Computed values

Q: What does r2SCAN give for an O atom (bonded to 1 In, 1 Ga and 1 Zn; 3.09 Å from the defect) at an O vacancy (charge +2; the missing O was bonded to 2 In and 1 Ga; nearest metals Ga at 2.4 Å, In at 2.4 Å, In at 2.4 Å, Zn at 3.0 Å and In at 3.6 Å) in amorphous oxide with a metal composition of In:Ga:Zn = 1:2:1 (remark: not checked against measurements; a learned potential made the glass; without the cell's charged background, about 0.2 eV higher per unit of positive charge; with the core hole its sign may differ)?
A: The initial-state contribution to the O 1s binding energy shift from the average over O atoms in the defect-free film is -0.02 eV and the O 1s binding energy shift without final-state effects, relative to the same atom in the absence of the defect is 0.32 eV.